HSE06@PBE predicts that zincblende germanium carbide (-2.25% biaxial strain in the (110) plane, other dimensions held) has a calculated smallest direct gap of 4.964 eV. DFT (PBEsol) gives Sr2BiTaO6 (Amm2) (+2% biaxial strain in the (010) plane) a calculated smallest direct gap of 1.363 eV. DFT (PBE) predicts that cubic potassium hexabromostannate (+1.5% biaxial strain in the (001) plane, other dimensions held) has a calculated smallest direct gap of 1.184 eV. hybrid DFT (HSE06) gives rhombohedral Zn5SSe2Te2 (R3m, rhombohedral) a calculated smallest direct gap of 1.413 eV. DFT (PBEsol) predicts that wurtzite silicon carbide (+1.5% biaxial strain in the (0001) plane) has a calculated smallest direct gap of 3.662 eV. Measurements on unstrained SiC (3C, F-43m) find a smallest direct gap of 6.0 eV (298 K). hybrid DFT (HSE06) predicts that rhombohedral Zn2AsBr (R3m, rhombohedral) (+0.75% shear strain between [0001] and [1-100]) has a calculated smallest direct gap of 0.290 eV. GW (G₀W₀@LDA) predicts that B1 zinc(II) oxide (-1.6% biaxial strain in the (001) plane) has a calculated smallest direct gap of 3.848 eV. Experimentally, unstrained ZnO (adamantine, P63mc) has a band gap of 3.3 eV (300 K). PBE0 gives trigonal ordered Sn0.5Si0.5O2 (P321, trigonal) a calculated smallest direct gap of 4.929 eV.